[r²SCAN] Mg3RhAg2 (P4/mmm): heat of formation = -0.3 eV atom⁻¹
[r2SCAN+rVV10] Mn2PtGe (P4/mmm): heat of formation = -0.4 eV atom⁻¹
[GGA-PBEsol] Li4NF (R-3m): heat of formation = -1.2 eV atom⁻¹
[MACE-MPA-0+D3(BJ) (machine-learned potential)] LuAlCl6 (C2): heat of formation = -2.1 eV atom⁻¹
[MACE-MPA-0 (machine-learned potential)] Pt4NiAu (P4/mmm): heat of formation = 0.0 eV atom⁻¹
[GGA-PBEsol] Hf4AuSnN2 (P-6m2): heat of formation = -1.2 eV atom⁻¹
[RPA@r2SCAN] MgSc2SiN4 (I-42m): heat of formation = -1.4 eV atom⁻¹
[MS0] Cu2InGaS4 (I-4): heat of formation = -0.5 eV atom⁻¹
[PET-OMat-S (machine-learned potential)] NaScS2 (P-3m1): heat of formation = -1.7 eV atom⁻¹
[RPA@PBEsol] VCoGa2 (P4/mmm) (remark: doubtful: it includes the strain energy of another functional's geometry): heat of formation = -0.2 eV atom⁻¹
[LDA] Ga3Al2Bi4Sb (P1): heat of formation = 0.0 eV atom⁻¹
[r²SCAN] ordered Ga0.5Al0.5Sb (Pmm2): heat of formation = -0.2 eV atom⁻¹
[MACE-MPA-0 (machine-learned potential)] LaSeO (Cmce): heat of formation = -2.7 eV atom⁻¹
[HSE] BaZnSnSi2 (I-4m2) (remark: doubtful: it includes the strain energy of another functional's geometry): heat of formation = -0.1 eV atom⁻¹
[SCAN] Mg4ScAg3 (Im-3m) (remark: doubtful: it includes the strain energy of another functional's geometry): heat of formation = -0.1 eV atom⁻¹
[GGA-PBEsol] Rb2Ag2SeTe (P-6m2): heat of formation = -0.6 eV atom⁻¹
[WC] MgZn2Se3 (Cm): heat of formation = -0.8 eV atom⁻¹
[LDA] low cristobalite (silicon dioxide): heat of formation = -3.1 eV atom⁻¹ [lab value: formation enthalpy -909.5 kJ/mol (α-cristobalite, 298 K)]
[r²SCAN] TaCu2Al (P4/mmm): heat of formation = 0.0 eV atom⁻¹
[HSE] Ra2LaFeO6 (Fm-3m) (remark: not the ground state): heat of formation = -2.3 eV atom⁻¹
[optB88-vdW] MgInAlSe2S2 (C2) (remark: doubtful: it includes the strain energy of another functional's geometry): heat of formation = -1.1 eV atom⁻¹
[WC] Sc3RuAg2 (P4/mmm): heat of formation = -0.4 eV atom⁻¹
[GGA-PBEsol] WSnO4 (Cmmm): heat of formation = -1.7 eV atom⁻¹ [lab value: WSnO4 (phase not stated): formation enthalpy -1163 kJ/mol (298 K)]
[AM05] Mg5Sc3 (I4/mmm) (remark: doubtful: it includes the strain energy of another functional's geometry): heat of formation = 0.0 eV atom⁻¹
[r²SCAN] ordered Ge0.5SiSn0.5C (P3m1): heat of formation = 0.5 eV atom⁻¹
[GGA-PBEsol] LaPtSn2Si (I4mm): heat of formation = -0.7 eV atom⁻¹
[PET-OMAD-S (machine-learned potential)] InSnBi (F-43m): heat of formation = 0.1 eV atom⁻¹
[optB86b-vdW] IrSn2 (I4/mcm): heat of formation = -0.2 eV atom⁻¹
[GGA-PBEsol] Nb3W3Mo3MnFe2 (Imm2): heat of formation = 0.0 eV atom⁻¹
[GGA-PBEsol] FrPbF3 (R3c): heat of formation = -2.5 eV atom⁻¹
[LDA] Cu2ZnCl4 (P-42m): heat of formation = -0.8 eV atom⁻¹
[HSE] YPtAs (P-6m2) (remark: doubtful: it includes the strain energy of another functional's geometry): heat of formation = -1.5 eV atom⁻¹